Computed values

CaPb4Te5 in C2/m (wavelength: 850, thickness: 600, diameter: 5, bias: 1.2, gap: HSE06, bands: hse06) was studied in AMSET (on HSE06's bands), where its electron mobility in the photodiode equals 223.3 cm²/(V s) and its mobility μ_p of holes in the photodiode material equals 263.7 cm²/(V s).
Within AMSET (on HSE06's bands), RaCeN2 in Cm (wavelength: 850, thickness: 1500, diameter: 20, bias: 2, gap: HSE06, bands: hse06) is found to have an electron mobility in the photodiode of 82.1 cm²/(V s) and a mobility μ_p of holes in the photodiode material of 22.1 cm²/(V s).
Within a device simulation on DFT inputs, Si11As4 in F-43m (wavelength: 850, thickness: 600, diameter: 5, bias: 1.2, gap: HSE06, bands: hse06, electron mobility: 1000, hole mobility: 120) (remark: with an input set by hand) is found to have an electron mobility in the photodiode of 1000.0 cm²/(V s) and a mobility μ_p of holes in the photodiode material of 120.0 cm²/(V s).
Within AMSET (on r²SCAN's bands), ZnIn2S4 in I-4 is found to have an electron mobility in the photodiode of 160.2 cm²/(V s) and a mobility μ_p of holes in the photodiode material of 14.4 cm²/(V s).
PbSn5O12 in Cmmm (wavelength: 380, thickness: 2000, diameter: 50, bias: 3, gap: HSE06, bands: semilocal) was studied in AMSET (on r²SCAN's bands), where its electron mobility in the photodiode equals 295.3 cm²/(V s) and its mobility μ_p of holes in the photodiode material equals 12.7 cm²/(V s).
BaMg2Bi2 in P-3m1 (wavelength: 980, thickness: 1000, diameter: 20, bias: 1, gap: HSE06, bands: hse06) was studied in AMSET (on HSE06's bands), where its electron mobility in the photodiode equals 1125.0 cm²/(V s) and its mobility μ_p of holes in the photodiode material equals 159.0 cm²/(V s).
ZrGeO4 in I41/amd (wavelength: 193, thickness: 1200, diameter: 40, bias: 3, gap: HSE06, bands: semilocal) was studied in AMSET (on r²SCAN's bands), where its electron mobility in the photodiode equals 49.3 cm²/(V s) and its mobility μ_p of holes in the photodiode material equals 7.3 cm²/(V s).
TlMg2SbO6 in R3 (wavelength: 266, thickness: 1000, diameter: 30, bias: 2, gap: HSE06, bands: semilocal) was studied in AMSET (on r²SCAN's bands), where its electron mobility in the photodiode equals 118.3 cm²/(V s) and its mobility μ_p of holes in the photodiode material equals 3.5 cm²/(V s).